Simulation summary

Calculations on rhombohedral Mo2VC2 (R-3m) (at the lattice parameters of Ta2VC2) with HSE06 yield a density of states within about 0.2 eV of the Fermi level of 0.524 states/eV per atom.